Relaxed structures from a DFT study of Mg on Sn's site in SnO2 (P42/mnm)

They can include metastable forms and reference structures, such as a clean host or a free molecule. Learned potentials proposed many of the starting structures, and made any amorphous part.

A periodic cell (MgO80Sn39, net moment 2 μB), relaxed in HSE06:
120
Lattice="9.5191 -4.7596 -6.4013 -4.7596 -9.5191 6.4013 -9.5191 4.7596 -6.4013" pbc="T T T"
O 0.953 -0.952 -11.147
O 1.477 -3.334 -9.584
O -1.463 -1.425 -9.613
Sn 0.091 -0.087 -9.577
O -3.288 1.455 -9.625
O -3.848 -5.666 -8.004
O -0.915 -3.818 -8.005
O 3.864 -3.846 -7.994
Sn -2.378 -2.369 -8.008
Sn 2.403 -2.408 -7.996
O -3.837 -0.916 -8.001
O 0.953 -0.949 -7.957
O -5.674 0.925 -8.01
O -3.344 -8.036 -6.402
O -1.456 -6.197 -6.402
O 3.3 -6.229 -6.402
Sn -0.004 -4.755 -6.402
Sn 4.773 -4.786 -6.402
Sn -4.752 -4.746 -6.402
O -3.301 -3.288 -6.402
O 1.484 -3.333 -6.402
O 6.23 -3.296 -6.402
O -6.224 -1.453 -6.402
O -1.46 -1.449 -6.402
Sn -4.765 0.009 -6.402
O -8.048 1.438 -6.402
O -3.279 1.446 -6.402
Mg -9.366 4.604 -6.402
O -5.69 -8.586 -4.807
O -0.927 -8.606 -4.814
O 3.82 -8.604 -4.797
Sn -2.403 -7.155 -4.834
Sn -7.212 -7.059 -4.806
Sn 2.367 -7.144 -4.803
Sn 7.166 -7.126 -4.83
O -3.848 -5.666 -4.801
O 0.913 -5.69 -4.805
O 5.687 -5.681 -4.797
O -5.693 -3.832 -4.807
O -0.915 -3.818 -4.8
O 3.864 -3.846 -4.811
Sn -7.149 -2.374 -4.802
Sn -2.378 -2.369 -4.796
Sn 2.403 -2.408 -4.809
O -8.611 -0.931 -4.798
O -3.837 -0.916 -4.803
O 0.953 -0.949 -4.848
O -5.674 0.925 -4.795
Sn -7.149 2.381 -4.794
O -1.435 -10.995 -3.184
Sn -0.021 -9.506 -3.215
Sn 4.764 -9.497 -3.198
O 1.446 -8.06 -3.2
O -3.339 -8.046 -3.216
O 6.226 -8.043 -3.213
O -6.213 -6.22 -3.224
O -1.478 -6.221 -3.223
O 3.297 -6.222 -3.204
Sn -0.006 -4.768 -3.208
Sn 4.759 -4.768 -3.202
Sn -9.54 -4.746 -3.188
Sn -4.755 -4.737 -3.206
O -8.073 -3.301 -3.203
O -3.293 -3.283 -3.19
O 1.477 -3.334 -3.22
O -10.997 -1.461 -3.18
O -6.222 -1.463 -3.199
O -1.463 -1.425 -3.191
Sn 0.091 -0.087 -3.227
Sn -9.525 -0.009 -3.195
Sn -4.76 -0.009 -3.202
O -3.289 1.455 -3.18
O 0.953 -0.953 -1.657
Sn 2.307 -11.819 -1.597
O 0.889 -10.39 -1.589
O -5.658 -8.617 -1.626
O -0.958 -8.58 -1.617
O 3.826 -8.592 -1.597
Sn -7.119 -7.155 -1.609
Sn -2.4 -7.115 -1.611
Sn 2.37 -7.134 -1.601
O -8.583 -5.691 -1.611
O -3.856 -5.674 -1.607
O 0.909 -5.691 -1.605
O -10.446 -3.847 -1.589
O -5.699 -3.844 -1.607
O -0.918 -3.845 -1.607
Sn -11.923 -2.395 -1.569
Sn -7.152 -2.384 -1.6
Sn -2.353 -2.366 -1.573
Sn 2.37 -2.379 -1.61
O -8.606 -0.93 -1.598
O -3.832 -0.921 -1.606
O -1.438 -10.988 -0.001
O 3.295 -10.975 -0.001
Sn -4.764 -9.508 -0.001
Sn -0.058 -9.465 -0.001
O -3.309 -8.046 -0.001
O 1.437 -8.049 -0.001
O -10.96 -6.243 -0.001
O -6.203 -6.236 -0.001
O -1.47 -6.209 -0.001
Sn -9.515 -4.787 -0.001
Sn -4.771 -4.751 -0.001
Sn 0.002 -4.757 -0.001
O -8.065 -3.315 -0.001
O -3.315 -3.314 -0.001
O -1.472 -1.431 -0.001
O 0.889 -10.39 1.588
O -5.658 -8.617 1.624
O -0.958 -8.58 1.615
Sn -7.119 -7.155 1.608
Sn -2.4 -7.115 1.609
O -8.583 -5.691 1.61
O -3.856 -5.674 1.605
O -0.918 -3.845 1.605
O -1.435 -10.995 3.182
O -3.339 -8.046 3.214
O -6.213 -6.22 3.222
O -5.69 -8.586 4.805

A periodic cell (MgO80Sn39, charge -1, net moment 1 μB), relaxed in HSE06:
120
Lattice="9.5191 -4.7596 -6.4013 -4.7596 -9.5191 6.4013 -9.5191 4.7596 -6.4013" pbc="T T T"
O 0.953 -0.953 -11.149
O 1.482 -3.342 -9.588
O -1.464 -1.46 -9.593
O -3.318 1.471 -9.591
O -3.828 -5.668 -8.008
O -0.919 -3.835 -8.003
O 3.844 -3.836 -7.996
Sn -2.381 -2.376 -8.01
Sn 2.375 -2.377 -8.007
O -3.846 -0.919 -7.993
O 0.924 -0.921 -8.009
O -5.692 0.926 -8.005
O -3.307 -8.039 -6.425
O -1.442 -6.203 -6.396
O 3.305 -6.224 -6.404
Sn -4.751 -4.76 -6.405
Sn -0.002 -4.758 -6.402
Sn 4.775 -4.771 -6.408
O -3.301 -3.294 -6.403
O 1.47 -3.318 -6.41
O 6.22 -3.295 -6.424
O -6.222 -1.453 -6.401
O -1.461 -1.454 -6.402
Sn -4.772 0.018 -6.401
O -8.045 1.433 -6.403
O -3.287 1.453 -6.391
Mg -9.444 4.686 -6.335
O 0.953 -0.951 -4.852
O -5.678 -8.593 -4.778
O -0.92 -8.602 -4.814
O 3.826 -8.609 -4.795
Sn -7.085 -7.186 -4.798
Sn -2.419 -7.166 -4.832
Sn 2.38 -7.141 -4.802
Sn 7.175 -7.102 -4.828
O -3.842 -5.663 -4.799
O 0.931 -5.679 -4.806
O 5.677 -5.676 -4.797
O 3.849 -3.852 -4.812
O -5.675 -3.827 -4.807
O -0.915 -3.818 -4.801
Sn -7.139 -2.381 -4.802
Sn -2.383 -2.369 -4.798
Sn 2.402 -2.409 -4.811
O -8.605 -0.938 -4.8
O -3.844 -0.913 -4.801
O -5.684 0.931 -4.795
Sn -7.163 2.399 -4.795
Sn -4.754 -9.519 -3.254
O -1.424 -10.997 -3.186
Sn -0.022 -9.5 -3.213
Sn 4.777 -9.505 -3.2
O -3.29 -8.053 -3.193
O 1.453 -8.057 -3.202
O 6.222 -8.047 -3.219
O -6.224 -6.193 -3.191
O -1.46 -6.223 -3.227
O 3.303 -6.219 -3.202
Sn -9.494 -4.79 -3.204
Sn -0.004 -4.77 -3.209
Sn 4.762 -4.756 -3.196
Sn -4.758 -4.749 -3.2
O -8.053 -3.313 -3.204
O -3.293 -3.289 -3.192
O 1.467 -3.322 -3.218
O -10.983 -1.469 -3.189
O -6.222 -1.46 -3.199
O -1.465 -1.429 -3.195
Sn 0.094 -0.092 -3.226
Sn -9.521 -0.006 -3.198
Sn -4.772 0.005 -3.2
O -3.288 1.456 -3.183
Sn 2.311 -11.821 -1.596
O 0.902 -10.394 -1.603
O -5.674 -8.597 -1.609
O -0.924 -8.586 -1.595
O 3.836 -8.592 -1.602
Sn -7.124 -7.148 -1.601
Sn -2.377 -7.127 -1.61
Sn 2.378 -7.136 -1.601
O -8.577 -5.691 -1.592
O -3.837 -5.676 -1.601
O 0.916 -5.693 -1.603
O -10.417 -3.854 -1.612
O -0.921 -3.856 -1.61
O -5.685 -3.837 -1.598
Sn -11.896 -2.404 -1.575
Sn -7.145 -2.386 -1.599
Sn -2.361 -2.374 -1.575
Sn 2.355 -2.36 -1.604
O -8.602 -0.935 -1.6
O -3.844 -0.924 -1.614
O 0.937 -0.936 -1.634
O -1.444 -10.986 -0.005
O 3.301 -10.969 -0.021
Sn -4.757 -9.515 -0.024
Sn -0.012 -9.508 0.015
O -3.295 -8.056 0.001
O 1.457 -8.061 0.001
O -10.953 -6.242 -0.002
O -6.201 -6.23 0.009
O -1.457 -6.216 0.003
Sn -9.517 -4.779 0
Sn -4.757 -4.758 0.003
Sn 0.005 -4.755 0
O -8.059 -3.311 0.002
O -3.315 -3.316 0.008
O -1.476 -1.454 -0.023
O 0.946 -10.455 1.586
O -5.652 -8.623 1.617
O -0.924 -8.602 1.615
Sn -7.113 -7.156 1.61
Sn -2.382 -7.137 1.607
O -8.578 -5.685 1.611
O -3.844 -5.689 1.606
O -0.918 -3.847 1.604
O -1.437 -10.997 3.182
O -3.324 -8.056 3.208
O -6.204 -6.224 3.219
O -5.694 -8.58 4.792

A periodic cell (MgO80Sn39, charge -2), relaxed in HSE06:
120
Lattice="9.5191 -4.7596 -6.4013 -4.7596 -9.5191 6.4013 -9.5191 4.7596 -6.4013" pbc="T T T"
O 0.933 -0.939 -11.17
Sn 0.002 -0.002 -9.659
O 1.467 -3.331 -9.589
O -1.472 -1.463 -9.59
O -3.324 1.474 -9.587
O -3.829 -5.666 -8.009
O -0.924 -3.833 -8.002
O 3.823 -3.84 -7.995
Sn -2.391 -2.375 -8.008
Sn 2.369 -2.376 -8.004
O -3.858 -0.916 -7.995
O 0.918 -0.921 -8.003
O -5.707 0.933 -8.004
O -3.274 -8.047 -6.402
O -1.434 -6.207 -6.402
O 3.304 -6.218 -6.402
Sn -4.757 -4.771 -6.402
Sn -0.006 -4.76 -6.402
Sn 4.77 -4.753 -6.402
O -3.306 -3.3 -6.402
O 1.45 -3.302 -6.402
O 6.198 -3.284 -6.401
O -6.226 -1.452 -6.402
O -1.469 -1.458 -6.402
Sn -4.783 0.026 -6.402
Sn 0.002 -0.002 -6.401
O -8.048 1.43 -6.402
O -3.3 1.459 -6.401
O -5.689 -8.585 -4.768
O -0.897 -8.607 -4.79
O 3.835 -8.6 -4.804
Sn -7.092 -7.18 -4.799
Sn -2.399 -7.173 -4.826
Sn 2.382 -7.141 -4.803
Sn 7.162 -7.109 -4.826
O -3.829 -5.665 -4.794
O 0.929 -5.683 -4.803
O 5.661 -5.676 -4.79
O -5.671 -3.825 -4.801
O -0.925 -3.834 -4.801
O 3.823 -3.84 -4.809
Sn -7.137 -2.382 -4.801
Sn -2.391 -2.375 -4.795
Sn 2.369 -2.376 -4.799
O -8.604 -0.939 -4.801
O -3.858 -0.916 -4.807
O 0.918 -0.922 -4.8
O -5.707 0.933 -4.799
Sn -7.182 2.416 -4.799
O -1.431 -10.998 -3.186
Sn 0.018 -9.542 -3.197
Sn 4.769 -9.515 -3.205
O -3.284 -8.06 -3.189
O 1.467 -8.068 -3.201
O 6.217 -8.053 -3.218
O -6.222 -6.192 -3.188
O -1.453 -6.23 -3.218
O 3.297 -6.215 -3.201
Sn -9.501 -4.782 -3.204
Sn -4.75 -4.756 -3.197
Sn -0.005 -4.768 -3.205
Sn 4.746 -4.741 -3.197
O -8.052 -3.308 -3.201
O -3.303 -3.293 -3.184
O 1.467 -3.331 -3.214
O -10.972 -1.47 -3.184
O -6.222 -1.456 -3.201
O -1.472 -1.463 -3.213
Sn -9.524 -0.008 -3.197
Sn -4.774 0.018 -3.204
O -3.324 1.474 -3.216
Sn 0.002 -0.002 -3.144
Sn 2.427 -11.94 -1.603
O 0.952 -10.456 -1.602
O -5.674 -8.602 -1.602
O -0.898 -8.608 -1.594
O 3.849 -8.584 -1.601
Sn -7.124 -7.147 -1.602
Sn -2.365 -7.149 -1.607
Sn 2.382 -7.141 -1.601
O -8.578 -5.683 -1.593
O -3.831 -5.69 -1.601
O 0.915 -5.699 -1.601
O -0.926 -3.858 -1.608
O -10.416 -3.847 -1.612
O -5.684 -3.84 -1.598
Sn -11.918 -2.414 -1.576
Sn -7.137 -2.382 -1.599
Sn -2.357 -2.35 -1.576
Sn 2.337 -2.343 -1.603
O -8.59 -0.924 -1.598
O -3.858 -0.917 -1.612
O 0.933 -0.939 -1.633
O -1.455 -10.983 0
O 3.293 -10.953 0
Sn 0.028 -9.55 0
O -3.287 -8.065 0
O 1.47 -8.072 0
O -10.953 -6.24 0
O -6.205 -6.222 0
O -1.45 -6.224 0
Sn -9.525 -4.77 0
Sn -4.749 -4.764 0
Sn 0.002 -4.753 0
O -8.059 -3.305 0
O -3.321 -3.317 0
O -1.482 -1.477 -0.001
Mg 0.002 -0.002 0
O 0.952 -10.456 1.602
O -5.673 -8.602 1.602
O -0.897 -8.608 1.594
Sn -7.124 -7.147 1.602
Sn -2.365 -7.149 1.606
O -8.578 -5.683 1.593
O -3.831 -5.69 1.6
O -0.926 -3.858 1.607
O -1.431 -10.998 3.186
O -3.283 -8.061 3.188
O -6.222 -6.192 3.187
O -5.689 -8.585 4.768
